{"formula": "Sr2Pd4Ga3Al", "sg": "P-4m2", "case": "neutral Sr vacancy (VSr), supercell of 40 atoms", "xc": "HSE06 hybrid DFT", "DOS within ~0.4 eV of EF [states/eV per atom]": 0.417}
{"formula": "NbMo5", "sg": "C2/m", "case": "Hf replacing Nb (HfNb), on 1 of 6 sublattice sites", "xc": "r2SCAN meta-GGA", "DOS within ~0.4 eV of EF [states/eV per atom]": 0.550}